DFT results

Within r2SCAN, Pd6Pt5Sn (space group Cmmm) is found to have a reflectance at a wavelength of 450 nm of 63 %, a reflectance at a wavelength of 550 nm of 68 %, a reflectance at a wavelength of 633 nm of 71 % and a reflectance at a wavelength of 650 nm of 72 %. Cu$_{2}$Y$_{5}$Te (space group I4/mcm) was studied in r2SCAN, where its Te 5p PDOS per atom integrated over occupied states equals 4.4 and its DOS-weighted average of E − E$_{F}$ over occupied Te 5p states equals -4.51 eV.